Calculated properties

| formula | symmetry | theory | result |
|---|---|---|---|
| SnCuYSe₂S | Cmcm | r2SCAN + spin-orbit coupling | spin splitting ΔE_VB 0.00 meV; coefficient α of the SOC-induced valence-band spin splitting 0.00 eV Å; conduction-electron spin splitting 0.00 meV; conduction-band spin-splitting coefficient α 0.00 eV Å |
| uranyl metavanadate (UV₂O₈) | Pnma | r2SCAN + spin-orbit coupling | spin splitting ΔE_VB 0.00 meV; coefficient α of the SOC-induced valence-band spin splitting 0.00 eV Å; conduction-electron spin splitting 0.00 meV; conduction-band spin-splitting coefficient α 0.00 eV Å |
| WLaB₄ | Pbam | r2SCAN + spin-orbit coupling | spin splitting ΔE_VB 0.00 meV; coefficient α of the SOC-induced valence-band spin splitting 0.00 eV Å; conduction-electron spin splitting 0.00 meV; conduction-band spin-splitting coefficient α 0.00 eV Å |
| NH4CaBr3 | Pnma | r2SCAN + spin-orbit coupling | spin splitting ΔE_VB 0.00 meV; coefficient α of the SOC-induced valence-band spin splitting 0.00 eV Å; conduction-electron spin splitting 0.00 meV; conduction-band spin-splitting coefficient α 0.00 eV Å |
| BiMgSrH | P4/nmm | r2SCAN + spin-orbit coupling | spin splitting ΔE_VB 0.00 meV; coefficient α of the SOC-induced valence-band spin splitting 0.00 eV Å; conduction-electron spin splitting 0.00 meV; conduction-band spin-splitting coefficient α 0.00 eV Å |
| CaBiVO5 | Pbca | r2SCAN + spin-orbit coupling | spin splitting ΔE_VB 0.00 meV; coefficient α of the SOC-induced valence-band spin splitting 0.00 eV Å; conduction-electron spin splitting 0.00 meV; conduction-band spin-splitting coefficient α 0.00 eV Å |
| RbVO₈P₂ | P2₁/c | r2SCAN + spin-orbit coupling | spin splitting ΔE_VB 0.00 meV; coefficient α of the SOC-induced valence-band spin splitting 0.00 eV Å; conduction-electron spin splitting 0.00 meV; conduction-band spin-splitting coefficient α 0.00 eV Å |
| AgYF₄ | P4/mmm | r2SCAN + spin-orbit coupling | spin splitting ΔE_VB 0.00 meV; coefficient α of the SOC-induced valence-band spin splitting 0.00 eV Å; conduction-electron spin splitting 0.00 meV; conduction-band spin-splitting coefficient α 0.00 eV Å |
| Nb₁₃KO₃₃ | C2/m | r2SCAN + spin-orbit coupling | spin splitting ΔE_VB 0.00 meV; coefficient α of the SOC-induced valence-band spin splitting 0.00 eV Å; conduction-electron spin splitting 0.00 meV; conduction-band spin-splitting coefficient α 0.00 eV Å |
| ZrIn₃Cl₇ | Cm | r2SCAN + spin-orbit coupling | spin splitting ΔE_VB 0.00 meV; coefficient α of the SOC-induced valence-band spin splitting 0.08 eV Å; conduction-electron spin splitting 3 meV |
| NaInSiS4 | Cmcm | r2SCAN + spin-orbit coupling | spin splitting ΔE_VB 0.00 meV; coefficient α of the SOC-induced valence-band spin splitting 0.00 eV Å; conduction-electron spin splitting 0.00 meV; conduction-band spin-splitting coefficient α 0.00 eV Å |
| CeTl₂S₂Br₂ | I4/mmm | r2SCAN + spin-orbit coupling | spin splitting ΔE_VB 0.00 meV; coefficient α of the SOC-induced valence-band spin splitting 0.00 eV Å; conduction-electron spin splitting 0.00 meV; conduction-band spin-splitting coefficient α 0.00 eV Å |
| Ba₃Ge₂As₄ | C2/c | r2SCAN + spin-orbit coupling | spin splitting ΔE_VB 0.00 meV; coefficient α of the SOC-induced valence-band spin splitting 0.00 eV Å; conduction-electron spin splitting 0.00 meV; conduction-band spin-splitting coefficient α 0.00 eV Å |
| C11H20N2O4 | P-1 | r2SCAN + spin-orbit coupling | spin splitting ΔE_VB 0.00 meV; coefficient α of the SOC-induced valence-band spin splitting 0.00 eV Å; conduction-electron spin splitting 0.00 meV; conduction-band spin-splitting coefficient α 0.00 eV Å |
| La2CuScS5 | Pnma | r2SCAN + spin-orbit coupling | spin splitting ΔE_VB 0.00 meV; coefficient α of the SOC-induced valence-band spin splitting 0.00 eV Å; conduction-electron spin splitting 0.00 meV; conduction-band spin-splitting coefficient α 0.00 eV Å |
| AgMgAcP₂ | P3m1 | r2SCAN + spin-orbit coupling | spin splitting ΔE_VB 2 meV; coefficient α of the SOC-induced valence-band spin splitting 0.11 eV Å; conduction-electron spin splitting 1 meV; conduction-band spin-splitting coefficient α 0.09 eV Å |